1. monoclinic HfO2: DFT (r2SCAN) shortest Hf nearest-neighbor distance 2.033 Å